When a pair made of a P-on-In antisite and Se replacing P in zincblende indium(III) phosphide (charge +1, atom: P with 3 P at 2.25 Å, part of the defect) is calculated with PBEsol ΔSCF on r2SCAN geometries (remark: such values missed their lab check, which had only other elements; one k-point can split like atoms by about 0.3 eV), the core-level P 2p binding-energy shift (relative to the perfect crystal) is 1.65 eV.

When a pair made of Zn replacing Ga and a P vacancy in cubic gallium(III) phosphide (charge 0, atom: P with 1 Zn at 2.29 Å and 3 Ga at 2.34 to 2.36 Å, 2.3 Å from the defect) is calculated with PBEsol ΔSCF on r2SCAN geometries (remark: such values missed their lab check, which had only other elements; one k-point can split like atoms by about 0.3 eV), the core-level P 2p binding-energy shift (relative to the perfect crystal) is -0.23 eV.